r2SCAN+rVV10 predicts that a gain peak (mostly the N-C stretch of CH3 bonded to N; the higher in wavenumber of 2 such) in the infrared difference spectrum (after less before, reacting groups only, field normal to the surface, 20 cm-1 line width) of the step O-H* + Hf(NEtMe)4 → O-Hf(NEtMe)3* + HNEtMe on Si(100)-(2×1) with coadsorbed OH and H (one pair per dimer, all OH along one edge of the dimer row) (1.2 nm² supercell) (remark: not checked against measurements; this method's intensities are noisy on Si and Ge, and weak ones by twofold or more; the product may have lower forms) has an infrared intensity gained (per cell, as that of one line of the same height) of 24 km/mol.